DFT results

crystal	space group	case	theory	remark	result	measured
tetragonal RuAl₂	I4/mmm	-	DFT (PBE)	-	a-axis lattice constant 3.150 Å; lattice parameter c 8.469 Å; density 6.128 g cm⁻³; mean nearest-neighbour distance 2.605 Å; distance from aluminum to the closest atom in its first coordination shell 2.605 Å; d_max from Al to its first coordination shell 3.150 Å	RuAl2 (Fddd): density = 6.206 g/cm³ (X-ray)
hexagonal LuIn₂GaO₆	P-6m2	-	DFT (PBEsol)	doubtful	directionally averaged hole effective mass (harmonic mean) 1.938 m0	-
monoclinic Hf₃SiO₈	P2/m	-	DFT (PBE)	doubtful: it includes the strain energy of another functional's geometry	enthalpy of formation -3.2 eV atom⁻¹	-
hexagonal Nb₅Si₃	P6₃/mcm	-	DFT (PBE)	-	density 6.975 g cm⁻³; mean nearest-neighbour distance 2.614 Å; a-axis lattice constant 7.565 Å; lattice parameter c 5.273 Å; average distance from the Nb site to its first coordination shell 2.954 Å	density = 7.05 g/cm³ (hexagonal, stabilized by carbon, nitrogen and boron), a = 7.54, c = 5.249 Å (D8_8)
orthorhombic Ta₃Ge₅	Pmmm	-	DFT (PBEsol)	-	volume per atom 17 Å3/atom	-
SnPtS₂Se₂	-	2D slab, uniaxially strained in-plane by +2%, normal to a shortest lattice vector	PBE0@PBE	doubtful	EA 4.0 eV	-
monoclinic TaPtSe₄	P2/m	-	optB88-vdW	-	density of electronic states g(E) within roughly 0.2 eV on either side of the Fermi level 0.556 states/eV per atom	-
cubic Cd₂MnSiO₆	Fm-3m	-	DFT (r2SCAN)	not the ground state	net spin moment 0.3 Bohr magnetons per atom	-